Formula & Space group & Case & Functional & Remark & Result \\
\hline
beta-carborundum & - & nearest-neighbor B_C–H_i pair, 3C polytype, charge +1, spin 1/2, about C2v symmetry, nucleus: C with 4 Si at 1.87 to 1.89 Å, 3.12 Å from the atom with the most spin, mean of 4 alike & HSE06 & probably depends on the cell's size & ¹³C isotropic hyperfine parameter a_iso 2.02 MHz; dipolar part of the ¹³C hyperfine interaction, (A∥ − A_iso)/2 2.95 MHz; Voronoi spin population of the atom 0.025 electrons; integrated s spin density inside the atomic PAW sphere 0.001 electrons; PAW-sphere p spin population of the atom 0.015 electrons \\
C (carbon) & Fd-3m & Hf_C, charge -1, spin 1/2, about D2d symmetry, nucleus: C with 4 C at 1.54 Å, 5.28 Å from the atom with the most spin, mean of 8 alike & r²SCAN on HSE06 geometries & in a test radical the isotropic part was over 25% off the all-electron value & ¹³C isotropic hyperfine parameter a_iso 7.62 MHz; dipolar part of the ¹³C hyperfine interaction, (A∥ − A_iso)/2 0.14 MHz \\